Task: estimate the r²SCAN+U shifted to the HSE06 gap result for rhombohedral La2FeSnO6 (R-3, no. 148).
Answer: static refractive index n(0) 2.11, electronic contribution to the dielectric constant 4.44, refractive index at a wavelength of 589 nm 2.16, birefringence Δn at long wavelengths 0.048, optical birefringence at 589 nm 0.044 and reciprocal dispersive power 28

Task: estimate the r²SCAN result for La3Pt2Zn2Ge4 (Immm).
Answer: occupation n_5d per La atom 2.1, DOS-weighted average of E − E_F over occupied La 5d states -2.71 eV, occupation n_4f per La atom 0.2, DOS-weighted average of E − E_F over occupied La 4f states -1.77 eV, occupation n_5d per Pt atom 9.0 and DOS-weighted average of E − E_F over occupied Pt 5d states -3.52 eV

Task: estimate the r²SCAN+rVV10 result for tetragonal Sr5Sb2OS (P4/mmm, no. 123).
Answer: second-order elastic constant C11 94.4 GPa, second-order elastic constant C12 19.7 GPa, second-order elastic constant C13 23.6 GPa, second-order elastic constant C33 94.7 GPa, second-order elastic constant C44 26.6 GPa and second-order elastic constant C66 31.6 GPa

Task: estimate the r²SCAN+rVV10 result for monoclinic Na2CaCeTe4 (P2/m, no. 10).
Answer: ΔH_f -1.45 eV/atom